- monoclinic hafnium(IV) oxide, C–N defect pair (C(O)–N(O)), charge 0, spin 1/2, on the O site with 4 Hf at a mean 2.20 Å and the O site with 3 Hf at a mean 2.08 Å, about C1 symmetry, nucleus: O with 3 Hf at 2.02 to 2.14 Å, 2.92 Å from the atom with the most spin: DFT-HSE06 (remark: this charge is never the stable one; the sign means little, as η is near 1) quadrupole coupling eQVzz/h of ¹⁷O -0.59 MHz, field-gradient asymmetry η 0.94
- low quartz (silicon(IV) oxide), Pt interstitial, charge +1, spin 1/2, about C2 symmetry, nucleus: O with 2 Si at 1.67 Å and 1 Pt at 2.05 Å, 2.05 Å from the atom with the most spin, mean of 2 alike: r²SCAN on HSE06 geometries quadrupole coupling eQVzz/h of ¹⁷O 5.85 MHz, net spin on the atom (in its Voronoi cell) 0.020 electrons